formula, symmetry, theory, remark, result
CsLiAgCl₂I, P2₁, PET-MAD-S 1.6 (machine-learned potential), -, bulk modulus 10 GPa
Ca₂Zn₂SiGe, P6̄m2, HSE12+SOC, without LO-TO splitting, highest zone-center phonon frequency 313 cm-1